crystal & case & functional & remark & result \\
\hline
SiO$_2$ (amorphous, surface OH: 4.1 nm⁻²) & band of the O-H stretch of hydrogen-bonded OH bonded to Si (the lower in wavenumber of 2 such; one mode per cell) at the reacting site after the step O-H* + SiH3(NiPr2) → O-SiH3* + HNiPr2, 1.5 nm² cell & r2SCAN+rVV10 & not checked against measurements; one small patch, and a learned potential made the glass; the product may have lower forms & per-cell infrared absorption intensity for light polarized normal to the surface 0.1 km/mol \\
(110)-oriented silicon with hydrogen surface termination outside the reaction site & band of the Si-H stretch of SiH bonded to three Si (one mode per cell) at the reacting site after the step SiH2CH3* → SiH* + CH4(g) (at two bonded surface atoms (Si-SiH2CH3 and Si-H)), 1.3 nm² cell & rev-vdW-DF2 & not checked against measurements; the product may have lower forms & per-cell infrared absorption intensity for light polarized normal to the surface 5.3 km/mol \\
ZnS(110) (B3 structure) with a partially dissociated H$_2$S layer (1:1 with surface Zn, one-third present as SH + H) & band of the S-H stretch of SH bonded to Zn (the lower in wavenumber of 2 such; one mode per cell), 1.2 nm² cell & r2SCAN+rVV10 & not checked against measurements & per-cell infrared absorption intensity for light polarized normal to the surface 6.1 km/mol \\
AlN(0001), with OH on three in four of the top Al atoms and H2O on the rest & band of the O-H stretch of hydrogen-bonded OH2 bonded to Al (the 4th highest in wavenumber of 6 such; one mode per cell), 1.0 nm² cell & DFT-PBEsol & not checked against measurements; the slab has an unscreened polarization field; rough, from few k-points & IR intensity per cell summed over both in-plane directions 4200 km/mol \\
hydroxylated α-Al$_2$O$_3$(0001) surface with 15.3 bridging OH groups per nm² & band of the antisymmetric C-H stretch of CH3 bonded to N (the higher in wavenumber of 2 such; 2 modes per cell) at the reacting site after the step O-H* + SiMe2(NMe2)2 → O-SiMe2(NMe2)* + HNMe2, 1.4 nm² cell & r2SCAN+rVV10 & not checked against measurements; the product may have lower forms & per-cell infrared absorption intensity for light polarized normal to the surface 1.1 km/mol \\
β-Si3N4(0001) with 6.0 NH2 and 6.0 NH per nm² & band of the C-H stretch of CH3 bonded to N (the 3rd highest in wavenumber of 3 such; 3 modes per cell) at the reacting site after the step N-H* + SiMe2(NMe2)2 → N-SiMe(NMe2)2* + CH4, 1.5 nm² cell & DFT-PBEsol & not checked against measurements; the product may have lower forms; rough, from few k-points & IR intensity per cell summed over both in-plane directions 240 km/mol \\
pristine Ru(0001) & band of the up-and-down vibration of H bonded to three Ru (one mode per cell) at the reacting site after the step H2O → OH* + H* (H2O dissociates at a bond to H), 1.0 nm² cell & rev-vdW-DF2 & not checked against measurements; the product may have lower forms & per-cell infrared absorption intensity for light polarized normal to the surface 0.1 km/mol \\
amorphous HfO$_2$ with a surface F coverage of 6.7 nm⁻² & band of the skeletal bend at Hf bonded to five F and O (mixed with the skeletal bend at Hf bonded to two F and four O; 2 modes per cell), 1.2 nm² cell & r2SCAN+rVV10 & not checked against measurements; one small patch, and a learned potential made the glass; less sure, as it couples to atoms that were held & per-cell infrared absorption intensity for light polarized normal to the surface 23 km/mol \\